First-principles data

At the r2SCAN+rVV10 level, an unsupported 6-cation-layer Hf0.5Zr0.5O2 (100) slab cleaved from the antipolar Pbca phase (indexing cell: 10.0 × 5.2 × 5.1 Å, cation order: alternating Hf/Zr planes, NH3 coverage: 1 per 27 Å² cell on each face) (remark: not checked against measurements; the bare film is only metastable; sensitive to the arrangement of H) shows a shift in bulk-based ionization potential from the bare-slab value (averaged over both surfaces) of -2.06 eV.